At the PBEsol level, diffusion of the Ni vacancy along the coincidence interface of Si-terminated NiSi2(111) with Si-terminated 3C-SiC(111) (matched at 9:13 surface cells, rotated by 13.9°, SiC strained by 2.9% and 2.9%) (remark: the same calculation in r2SCAN missed its lab check; an idealized interface) shows an energy of the defect at the boundary minus that of the same defect in bulk NiSi2 of -0.50 eV. At the PBEsol level, diffusion of the Si vacancy along the Σ5 (310)[001] symmetric tilt grain boundary in fluorite NiSi2 (remark: not checked against measurements) shows an energy of the defect at the boundary minus that of the same defect in bulk NiSi2 of 0.02 eV.